Calculated properties

## bare (110) face of molybdenum, reaction MoO2Cl2 → MoO2Cl2* (between the inhibitors) at a full inhibitor layer of ethanethiol (bound by EtSH → C2H5S* + ½ H2; 5.9 per nm²), less one molecule per cell,, in-plane cell area 1.54 nm²
optB88-vdW//r2SCAN+rVV10 results
remark: not checked against measurements
energy of the adsorbed products relative to the separated reactants: -3.36 eV

## Cl⁻-induced Ga–O bond scission in the Ga$_{2}$O$_{3}$ model cluster Ga(OH)$_{2}$(H$_{2}$O)-OGa(OH)$_{2}$(H$_{2}$O) in water, 3 additional explicit waters, etchant concentration 1 mol/L, via initial coordination of the entering group to the metal
ωB97M-V/SMD//B3LYP-D4 results
remark: this method missed its lab check; the metal has fewer neighbors than in many solids, so may react far more easily than its film; the metal may hold too few waters; ωB97M-V's barriers on metals are below measured ones; forms with a further bridge, which can be much lower, were left out
effective activation Gibbs energy at 25 °C (maximum rise above the lowest preceding minimum, reactants included): 25.4 kJ/mol
base-10 logarithm of the per-bond Eyring rate in s⁻¹ at 25 °C and an etchant concentration of 1 mol L⁻¹: 8.3

## bare (0001) face of ruthenium, reaction Hf(NMe2)4 → C8H23HfN4* + H* (by C-H scission; Hf(NMe2)4 = tetrakis(dimethylamido)hafnium) at a full inhibitor layer of thiophene (bound by thiophene → C4H4S*; 2.5 per nm²), less one molecule per cell,, 1.57 nm² supercell, gas pressure 10 Pa
transition-state theory on optB88-vdW//r2SCAN+rVV10 results
remark: not checked against measurements; with estimated vibrations
Arrhenius parameter E$_{a}$ for the rate constant from the adsorbed state at 250 °C: 0.52 eV
log10 of the rate constant from the adsorbed state in s⁻¹ at 250 °C: 8.1
log10 of the reverse rate constant in s⁻¹ at 250 °C: 5.2
log10 of the reactive uptake coefficient at 250 °C: -1.7

## amorphous InGaZnO4 of low density (5.53 g/cm³), O atom (bonded to 3 In and 1 Zn at 1.93 to 2.47 Å), defect-free, quenched sample 6
HSE06 on r2SCAN geometries results
remark: such values missed their lab check; a learned potential made the glass; the sign means little, as η is near 1
C_Q(¹⁷O): 2.07 MHz

## CF2 adsorbed on fluorinated monoclinic HfO2(001), with 7.6 bridging F per nm², coverage 0.95 per nm², intact
r2SCAN+rVV10 results
remark: not checked against measurements; one of several forms of this termination; the surface is metastable, as it has a lower form; at best metastable, as a reacted form is lower in r2SCAN+rVV10
adsorbate binding energy E$_{b}$ (more negative = stronger binding): -1.32 eV

## a-SiO$_{2}$ (4.1 OH/nm²), tricarbonyl(trimethylenemethane)ruthenium adsorbed on a full inhibitor layer of tris(dimethylamino)(methyl)silane (bound by SiMe(NMe2)3 + H* → SiC5H15N2* + C2H7N; 1.4 per nm²), less one molecule per cell,, 1.45 nm² supercell, gas pressure 10 Pa
transition-state theory on optB88-vdW//r2SCAN+rVV10 results
remark: not checked against measurements; one patch of a glass that a learned potential made; the slab has a lower form; with estimated vibrations
log10 θ$_{eq}$ of the intact molecule at 250 °C, neglecting reactions: -5.0

## a-SiC:H with 42 at.% H (modeled as Si$_{40}$C$_{44}$H$_{60}$), reaction Si-H + H2O → Si-OH + H2 of one molecule with one Si-H bond, at one 1.49 Å bond picked for a low transition state, with the attacked Si bonded to H at 1.49, C at 1.85, C at 1.93 and C at 1.97 Å, and the leaving H to 1 Si, in the product
r2SCAN+rVV10 results
remark: the glass is a bond-switching model
Bader atomic charge Q of the attacked silicon centre: 2.83 e
Bader charge of the molecule-derived O: -1.45 e

## amorphous In-Ga mixed oxide with a molar In-to-Ga ratio of 3:1, O atom (neighbours Ga at 1.85 Å (which has 4 O), In at 2.11 Å (6 O), In at 2.20 Å (6 O)), pristine structure from quench run 3, 1 eV line broadening, absolute energy scale set by the measured peak of ZnO
r2SCAN with half a core hole results
remark: such values missed their lab check; a learned potential made the glass
O K-edge absorption threshold (taken at a cross-section of 0.25 Mb): 531.64 eV
O K-edge absorption centroid position in the 528–548 eV window: 538.53 eV
photon energy of the 1st of 2 absorption maxima at the oxygen K edge: 533.7 eV
hν at the 2nd of 2 O K-edge absorption maxima: 540.5 eV

## gas-phase DEA reaction GeCl$_{3}$(OSiH$_{3}$) + e⁻ → GeCl$_{2}$(OSiH$_{3}$)⁻ + Cl
PBE0-D3(BJ)//ωB97X-D3(BJ) results
remark: not checked against measurements
minimum energy thermochemically required for the reaction at 0 K: 0.19 eV

## SiMe2Cl2 adsorbed on bare C54-TiSi2(001), coverage 0.64 per nm², intact
r2SCAN+rVV10 results
remark: the thin slab distorts; the surface is metastable, as it has a lower form; at best metastable, as a reacted form is lower in r2SCAN+rVV10
net Bader charge of the adsorbate: -0.08 e
work function change upon adsorption: -0.85 eV

## diamond cubic Si [Fd$\bar{3}$m, No. 227], Zn–Zn complex (Zn$_\text{Si}$–Zn$_\text{Si}$), charge 0, spin 1, about D3d symmetry, nucleus: Si with 4 Si at 2.36 Å, 3.83 Å from the atom with the most spin, mean of 6 alike
HSE06 results
remark: the ground state is unsure; probably depends on the cell's size
net unpaired spin inside the atomic Voronoi polyhedron: 0.015 electrons
site-projected net spin of s character (PAW sphere): 0.001 electrons
PAW-sphere p spin population of the atom: 0.007 electrons

## MgCl$_{2}$(10$\bar{1}$4), reaction Mg* + 2 Cl* + PMe3(g) → Mg vacancy + MgCl2(PMe3)(g) at a top Mg atom (originally bonded to 5 Cl), 1.56 nm² slab cell
ωB97M-V//r2SCAN+rVV10 results
remark: not checked against measurements
energy change of the overall reaction per etched atom: 2.30 eV

## an isolated pair of neutral Se and Tl atoms, lowest electronic state found, positive if the Tl end is positive
scalar-relativistic r2SCAN results
dipole moment at R = 0.8 Å: -1.49 D
dipole moment at R = 0.9 Å: -1.07 D
dipole moment at R = 1 Å: -0.91 D
dipole moment at R = 1.1 Å: -0.68 D
dipole moment at R = 1.2 Å: -0.42 D
dipole moment at R = 1.3 Å: -0.17 D

## gaseous SiO, name: silicon monoxide
binary-encounter-Bethe (BEB) theory on Hartree-Fock orbitals with an ωB97M-V threshold results
maximum total electron-impact ionization cross section: 4.46 Å²

## amorphous Si$_{3}$N$_{4}$ with 4.3×10¹⁴ cm⁻² NH$_{2}$ and 4.3×10¹⁴ cm⁻² NH, reaction [C4H11N]* + MoCl5 → [C4H11N]·MoCl5 at a full inhibitor layer of butylamine (bound by BuNH2 → C4H11N*; 1.7 per nm²), less one molecule per cell,, 1.16 nm² supercell, gas pressure 10 Pa
transition-state theory on optB88-vdW//r2SCAN+rVV10 results
remark: not checked against measurements; its edge-sharing tetrahedra may be unusually reactive; one patch of a glass that a learned potential made; the slab has a lower form; with estimated vibrations
log10 of the rate constant from the adsorbed state in s⁻¹ at 400 °C: -2.7

## amorphous In-Zn mixed oxide with a molar In-to-Zn ratio of 1:5, Zn atom (neighbours O at 1.90, 1.91 and 1.96 Å; H at 1.71 Å; nearest metal Zn at 3.01 Å; 1.71 Å from the defect) at an O vacancy holding two H (charge +1; as two H on metals; the missing O was bonded to 4 Zn; nearest metals Zn at 1.8 Å, Zn at 1.9 Å, Zn at 2.3 Å, Zn at 2.4 Å and Zn at 3.1 Å)
r²SCAN results
remark: a learned potential made the glass; the structure isn't a minimum in HSE06; the isotropic part lacks core polarization; this form is never the stable one in HSE06
⁶⁷Zn isotropic hyperfine parameter A$_{iso}$: -15.9 MHz
⁶⁷Zn hyperfine tensor eigenvalue closest to zero: -0.2 MHz
principal ⁶⁷Zn hyperfine coupling constant of intermediate magnitude: -18.8 MHz
principal value of A(⁶⁷Zn) with the largest magnitude: -28.6 MHz

## zinc-blende AlAs, Hf replacing Al (Hf$_\text{Al}$), charge state +1
r²SCAN results
Hf off-site displacement Δr: 0.01 Å

## gaseous MoHF3⁺, doublet, cation of: trifluorohydridomolybdenum
ωB97X-D3(BJ) results
lowest spin population on an individual fluorine atom from Hirshfeld analysis: 0.03
highest F Hirshfeld spin population: 0.12

## the gas-phase ion-pair formation e⁻ + GeF3(NH2) → GeF3⁻ + NH2⁺ + e⁻
ωB97M-V//ωB97X-D3(BJ) results
remark: not checked against measurements
minimum energy thermochemically required for the reaction at 0 K: 11.12 eV

## gas-phase dissociation TaF5(py)⁻ → TaF4(py) + F⁻, py: pyridine
ωB97M-V//ωB97X-D3(BJ) results
remark: not checked against measurements
dissociation energy (T = 0 K): 4.23 eV

## a-Al$_{2}$O$_{3}$ (7.2 OH/nm²), reaction O-H* + BCl3 → O-BCl2* + HCl, 1.11 nm² supercell, gas pressure 10 Pa
transition-state theory on HSE06-D3(BJ)//r2SCAN+rVV10 results
remark: not checked against measurements; one patch of a glass that a learned potential made; other bonds change too; the slab has a lower form; with estimated vibrations
E$_{a}$,des of the gaseous product at 250 °C (Arrhenius): 0.43 eV
log10 k$_{des}$ (k$_{des}$ in s⁻¹) for the gaseous product at 250 °C: 11.2

## reaction SiHFI⁺(g) → SiHF⁺(g) + I(g)
ωB97M-V//ωB97X-D3(BJ) results
remark: not checked against measurements
dissociation energy (T = 0 K): 3.48 eV

## 2H-WS2 [P63/mmc], Cl on S's site next to N on S's site, 2H polytype, at the measured lattice, charge 0, C3v symmetry, local vibrational mode: the 2nd highest of 3
HSE06 results
harmonic wavenumber ν̃: 591 cm-1

## F interstitial in 10:1:1 (In:Ga:Zn) amorphous In-Ga-Zn oxide, at a site where it rests at charge -1 as a fluoride ion, with F bonded to In at 2.20 Å, Ga at 2.22 Å, In at 2.25 Å, In at 2.47 Å, Fermi level at the conduction band minimum, against ½F2
DD-PBE0 results
remark: a learned potential made the glass; not checked against measurements; one site in one model; includes a lasting rearrangement of the glass
E$_{f}$ (q = -1): -2.75 eV